When BiAsO4 [I41/a] is calculated with DFT (r2SCAN), the Bi 6s orbital occupancy per atom is 1.9, the mean energy of the filled bismuth 6s states measured from the valence band edge is -8.01 eV, the Bi 6p orbital occupancy per atom is 1.2, the mean energy of the filled bismuth 6p states measured from the valence band edge is -4.30 eV, the As 4s orbital occupancy per atom is 0.5 and the mean energy of the filled arsenic 4s states measured from the valence band edge is -8.78 eV. When Cu<sub>3</sub>Pd<sub>4</sub>Ge<sub>2</sub> [C2/m, No. 12] is calculated with DFT (r2SCAN), the width of the hyperbolic frequency range is 0.00 eV and the interband ε<sub>2</sub> averaged over 800–2500 nm is 32. We ran r2SCAN+rVV10 on PaBeCsS<sub>4</sub> [P2<sub>1</sub>/m, No. 11] and found that its E<sub>f</sub> is -1.63 eV/atom. When Pt<sub>3</sub>La<sub>2</sub>GeSi<sub>4</sub> [P-4m2, No. 115] is calculated with DFT (r2SCAN), the Ge 4s orbital occupancy per atom is 1.4, the mean energy of the filled germanium 4s states measured from the Fermi level is -8.68 eV, the Ge 4p orbital occupancy per atom is 2.6, the mean energy of the filled germanium 4p states measured from the Fermi level is -4.60 eV, the Si 3p orbital occupancy per atom is 2.7 and the mean energy of the filled silicon 3p states measured from the Fermi level is -3.98 eV. We ran r2SCAN+U+rVV10 shifted to the HSE06 gap on orthominasragrite (VO(SO<sub>4</sub>)·5H<sub>2</sub>O) and found that its refractive index in the long-wavelength limit is 1.57, its high-frequency relative permittivity is 2.45, its refractive index at 589 nm is 1.58, its birefringence in the long-wavelength limit is 0.104, its birefringence value (Δn) at λ = 589 nm is 0.112 and its V-number is 61. Experimentally, VOSO4(H2O)5 (minasragrite, P21/c) has a refractive index of 1.536 (at 589 nm, biaxial crystal). We ran DFT (r2SCAN) on Ru<sub>2</sub>NbP<sub>12</sub> [C2/c, No. 15] (remark: metallic, and in good metals electrons carry most of the heat) and found that its K/μ is 1.35, its longitudinal sound velocity is 7.79 km s⁻¹, its shear wave velocity is 4.76 km s⁻¹, its average sound velocity is 5.25 km s⁻¹, its characteristic Debye temperature Θ is 626 K and its lower limit of lattice thermal conductivity is 1.5 W m-1 K-1. We ran hybrid DFT (HSE06) on Zr<sub>2</sub>ON<sub>2</sub> [P1, No. 1] and found that its calculated smallest direct band-gap energy E<sub>g</sub>,dir is 2.88 eV and its calculated energy gap including spin-orbit interaction is 2.74 eV. When Mg<sub>2</sub>SiTe<sub>4</sub> [Pnma, No. 62] is calculated with r2SCAN+rVV10, the E<sub>f</sub> is -0.62 eV/atom. We ran DFT (r2SCAN) on Fe2Co5 [P-1] and found that its C<sub>24</sub> is -1.7 GPa, its C<sub>25</sub> is -32.7 GPa, its C<sub>26</sub> is -22.8 GPa, its C<sub>34</sub> is -0.7 GPa, its C<sub>35</sub> is 31.4 GPa and its C<sub>36</sub> is 22.7 GPa. When ordered Hf<sub>0.5</sub>Ti<sub>0.5</sub>O<sub>2</sub> [P2<sub>1</sub>2<sub>1</sub>2, No. 18] is calculated with DFT (r2SCAN), the electron effective mass along the a axis is 2.8 m₀, the electron effective mass along [010] is 7.7 m₀ and the effective electron mass in the c direction is 23 m₀. When Zr<sub>2</sub>MgScN [P4/mmm, No. 123] is calculated with DFT (r2SCAN), the ⟨q<sub>Bader</sub>⟩(Sc) is 1.26 e, the ⟨q<sub>Bader</sub>⟩(Mg) is 1.34 e, the ⟨q<sub>Bader</sub>⟩(Zr) is -0.21 e and the ⟨q<sub>Bader</sub>⟩(N) is -2.17 e. We ran hybrid DFT (HSE06) on FeSi<sub>64</sub> [P-43m, No. 215] and found that its calculated VBM–CBM gap is 0.83 eV.